Calculated properties

Formula	Case	Theory	Remark	Result
LaAlO3 (amorphous)	reaction La-O + H2O → La-OH + H-O of one molecule with one La-O bond, single typical site, bond length 2.67 Å, first shell of target La: 7 O, of leaving O: 1 Al and 3 La, angles to the bond at O: 100°, 102°, 103°	PBE0-D3(BJ) on r2SCAN+rVV10 geometries	a learned potential made the glass; the molecule falls apart with no barrier	calculated Eg(Γ) of the product cell 6.09 eV
amorphous SiO2	reaction Si-O + HF → Si-F + H-O of one molecule with one Si-O bond, at one 1.62 Å bond picked for a low transition state, with the attacked Si bonded to 4 O, and the leaving O to 2 Si at an angle of 128° to the bond	r2SCAN+rVV10	a learned potential made the glass; the highest of 2 saddles	calculated supercell bandgap at the Γ point in the transition state 6.17 eV
TiO2 (amorphous)	reaction Ti-O + HF → Ti-F + H-O of one molecule with one Ti-O bond, single 1.88 Å bond picked for low TS energy, attacked Ti 6-fold coordinated by O, leaving O 3-fold coordinated by Ti with its other bonds at 94° and 131° to this one	PBE0-D3(BJ) on r2SCAN+rVV10 geometries	a learned potential made the glass; the attacked bond doesn't fully break; a higher saddle may lie on the way	calculated supercell bandgap at the Γ point in the transition state 4.96 eV
p-OSG (SiCOH) with 2 CH3 per 3 Si (cell composition Si27C18O45H54)	reaction Si-CH3 + NH3 → Si-NH2 + CH4 of one molecule with one Si-CH3 bond, attack on Si bonded to 3 O and 1 C, cleaving one typical 1.83 Å bond to C that carries 3 H and 1 Si, at 110°, 110° and 112° to that bond	PBE0-D3(BJ) on r2SCAN+rVV10 geometries	the glass is a bond-switching model	calculated supercell bandgap at the Γ point prior to insertion of the molecule 7.82 eV; calculated Eg (supercell, Γ, pre-reaction complex) 6.64 eV; calculated supercell bandgap at the Γ point in the transition state 6.12 eV; calculated Eg(Γ) of the product cell 7.04 eV